Calculations on atomic H on bare m-HfO₂ (001) (at an adsorbate coverage of 0.95 per square nanometre) with RPBE-D3//r2SCAN+rVV10 (remark: not checked against measurements; the surface is metastable, as it has a lower form) yield an adsorption energy (negative if bound) of -1.42 eV and an adsorption energy (against half a free H2 molecule) of 0.87 eV. Calculations on trifluoroacetylacetone (enol) adsorbed on hydroxylated monoclinic ZrO2(-111), with 4.5 bridging OH per nm² (adsorbed as the whole molecule, 0.75 per square nanometre) with RPBE-D3//r2SCAN+rVV10 (remark: not checked against measurements; at best metastable, as a reacted form is lower in r2SCAN+rVV10; a bond of the surface opens) yield an adsorption energy (negative if bound) of -1.03 eV. Calculations on ClF₃ on α-cristobalite SiO₂(101) with 4.9 single silanols per nm² (adsorbed as the whole molecule, 0.61 per square nanometre) with RPBE-D3//r2SCAN+rVV10 (remark: the same calculation in r2SCAN+rVV10 missed its lab check; at best metastable, as a reacted form is lower in r2SCAN+rVV10) yield an adsorption energy (negative if bound) of -0.47 eV. Calculations on atomic O adsorbed on fluorinated α-Al2O3(1-102), with 8.2 terminal F and 8.2 bridging F per nm² (at an adsorbate coverage of 0.82 per square nanometre) with HSE06-D3//r2SCAN+rVV10 (remark: not checked against measurements; the gap nearly closes, so it's sensitive to the cell and method; the surface is metastable, as it has a lower form; a bond of the surface opens) yield an adsorption energy (negative if bound) of 0.01 eV and an adsorption energy (against half a free O2 molecule) of 2.72 eV. With RPA+rSE@PBEsol//r2SCAN+rVV10, we obtain for RuCp2 adsorbed on bare Ge(100), with buckled dimers (p(2×2)) (adsorbed as the whole molecule, 0.78 per square nanometre) (remark: not checked against measurements; partly dissociated, with a bond stretched by over 18%) an adsorption energy (negative if bound) of -1.22 eV. With r2SCAN+rVV10//rev-vdW-DF2, we obtain for SiH₄(ads) on Ru(0001) with an initial acetylacetonate coverage of 2.5 per nm² (1.59 nm² cell, acac: acetylacetonate) (remark: the same calculation in rev-vdW-DF2 missed its lab check on clean surfaces; an adsorbed state may be short-lived; only a state on top of the layer, and a chemisorbed one may have been missed; it may split as it lands) an adsorption energy (negative if bound) of -0.26 eV. Calculations on SiMe3(NEt2) adsorbed on Si(100)-(2×1), with one OH and one H on each dimer, and every OH on the same side of the row (adsorbed as the whole molecule, 0.85 per square nanometre) with rev-vdW-DF2//r2SCAN+rVV10 (remark: not checked against measurements) yield an adsorption energy (negative if bound) of -0.81 eV. With optB88-vdW//rev-vdW-DF2, we obtain for CH₃CH(CH₃)NH₂ on Ni/Si-terminated NiSi(111) (remark: the same calculation in rev-vdW-DF2 missed its lab check) an adsorption energy (negative if bound) of -1.59 eV and a formation energy (against CH4(g), NH3(g) and H2(g)) of 0.49 eV. With vdW-DF2, we obtain for the SiF₄ adsorption complex on clean Ir(111) (adsorbed as the whole molecule, 0.98 per square nanometre) (remark: the same calculation in r2SCAN+rVV10 missed its lab check) an adsorption energy (negative if bound) of -0.23 eV. Calculations on CO adsorbed on the Rh(111) surface precovered with 6.0 × 10^14 N atoms/cm² (slab cell with a surface area of 1.01 nm²) with rev-vdW-DF2 (remark: this method missed its lab check on clean surfaces; the layer has a lower arrangement that the search missed) yield an adsorption energy (negative if bound) of -1.84 eV and a change in adsorption energy from the clean surface (positive if weaker) of 0.26 eV. With HSE06-D3//r2SCAN+rVV10, we obtain for B2H6 adsorbed on bare amorphous InGaZnO4 (coverage 0.86 per nm², intact) (remark: not checked against measurements; one small patch, and a learned potential made the glass; at best metastable, as a reacted form is lower in r2SCAN+rVV10) an adsorption energy (negative if bound) of -0.75 eV. With RPBE//rev-vdW-DF2, we obtain for Sc(Me-amd)Cp2 adsorbed on Al/Sc-terminated Al3Sc(111) (Me-amd: N,N'-dimethylacetamidinate) (remark: the same calculation in rev-vdW-DF2 missed its lab check) an adsorption energy (negative if bound) of 0.13 eV and a formation energy (against Sc(s), CH4(g), NH3(g) and H2(g)) of 15.22 eV. With r2SCAN+rVV10, we obtain for 2,2,6,6-tetramethyl-3,5-heptanedione (enol) adsorbed on bare Mo(110) (coverage 0.65 per nm², intact) (remark: this method missed its lab check) an adsorption energy (negative if bound) of -3.16 eV. Calculations on the CF₃COOH adsorption complex on clean Cu(111) (adsorbed as the whole molecule, 1.14 per square nanometre) with vdW-DF2 (remark: the same calculation in r2SCAN+rVV10 missed its lab check) yield an adsorption energy (negative if bound) of -0.30 eV. Calculations on Ti(OiPr)4 adsorbed on β-Si3N4(0001) with 6.0 OH and 6.0 NH per nm² (coverage 0.67 per nm², intact) with rev-vdW-DF2//r2SCAN+rVV10 (remark: not checked against measurements; the surface is metastable, as it has a lower form) yield an adsorption energy (negative if bound) of -1.17 eV. With HSE06-D3//r2SCAN+rVV10, we obtain for RuCp2 adsorbed on hydroxylated anatase TiO2(001), with 4.7 terminal OH per nm² (adsorbed as the whole molecule, 0.78 per square nanometre) (remark: not checked against measurements; the real surface's reconstruction is left out) an adsorption energy (negative if bound) of -0.86 eV. With optB88-vdW//rev-vdW-DF2, we obtain for CH₄ on Co/Si-terminated CoSi₂(110) (remark: the same calculation in rev-vdW-DF2 missed its lab check) an adsorption energy (negative if bound) of -0.18 eV. With HSE06-D3//r2SCAN+rVV10, we obtain for SiMe4 adsorbed on hydroxylated hexagonal La2O3(0001), with 10.0 OH per nm² (adsorbed as the whole molecule, 0.83 per square nanometre) (remark: not checked against measurements; one of several forms of this termination; the surface is metastable, as it has a lower form) an adsorption energy (negative if bound) of -0.67 eV. Calculations on N2 adsorbed on Al-terminated γ-TiAl(110) with optB88-vdW//rev-vdW-DF2 (remark: the same calculation in rev-vdW-DF2 missed its lab check) yield an adsorption energy (negative if bound) of -1.27 eV and a formation energy (against NH3(g) and H2(g)) of 0.27 eV.